Simulation summary

Crystal  Symmetry  System  Theory  Result  expt.
A15 Nb3Pt  -  -  GGA-PBEsol  ρ_calc 11.67 g/cm3; average nearest-neighbor distance 2.640 angstrom; a-axis length 5.128 angstrom; average distance from the Pt site to its 12 nearest neighbors 2.867 angstrom  density = 11.5 g/cm³, a = 5.153 Å
LiInTe2  I4/mcm  -  GGA-PBE  ρ_calc 5.266 g/cm3; average nearest-neighbor distance 2.996 angstrom; a-axis length 8.156 angstrom; c 7.147 angstrom; average distance from the Li site to its 10 nearest neighbors 3.482 angstrom  LiInTe2 (tetragonal, I-42d): density = 4.87 g/cm³
LiNbO3  R3  R3 ordering, 43% unlike pairs  GGA-PBEsol  ρ_calc 4.322 g/cm3; average nearest-neighbor distance 1.862 angstrom; a-axis length 5.210 angstrom; c 28.99 angstrom  LiNbO3 (trigonal 3m, R3c): density = 4.64 g/cm³ (single crystal)
hexagonal close-packed Ta  -  -  GGA-PBE  ρ_calc 16.03 g/cm3; average nearest-neighbor distance 2.906 angstrom; a-axis length 2.906 angstrom; c 5.127 angstrom; shortest Ta–X distance (X any atom) 2.906 angstrom  Ta (Im-3m): density = 16600 kg/m³ (at STP)